At the r²SCAN with HSE06 band edges level, Ho on AlN(10-10) (remark: this method failed its lab check; 4f levels left out) shows an n-type Schottky barrier of 2.23 eV and a p-type Schottky barrier of 3.38 eV.
According to r²SCAN+rVV10 with HSE06 band edges, the LiTaO₃(101̄0)–Fe(110) interface has an n-type Schottky barrier of 1.11 eV.
At the r²SCAN+rVV10 with HSE06 band edges level, orthorhombic SrBi₂Ta₂O₉(110) with a hexagonal MoP(0001) overlayer (remark: this method failed a lab check: a barrier's change between two metals on one substrate) shows an n-type Schottky barrier of 0.94 eV and a p-type Schottky barrier of 2.79 eV.
According to r²SCAN with HSE06 band edges, InAlP₂(110) covered by V (remark: this method failed a lab check: a barrier's change between two contacts on one III–V crystal; this method failed a lab check: a barrier's change between two nitrides or other such compounds on Si or Ge) has an n-type Schottky barrier of 1.19 eV and a p-type Schottky barrier of 1.04 eV.